First-principles data

Cd3PbS2Te2 in R3m by AM05 → hole mass (harmonic mean over directions) 0.287 m_e